DFT results

[PBEsol] monoclinic HfO2, hydrogen dopant on an oxygen site (H_O), O_3c site, charge state q = +1: distance from H to Hf (the nearest Hf) = 2.10 Å, stretching force constant between H and Hf (the nearest Hf) = 1.6 eV/Å², distance from H to Hf (the 2nd nearest Hf) = 2.16 Å, stretching force constant between H and Hf (the 2nd nearest Hf) = 0.3 eV/Å², distance from H to Hf (the 3rd nearest Hf) = 2.17 Å, stretching force constant between H and Hf (the 3rd nearest Hf) = 0.4 eV/Å²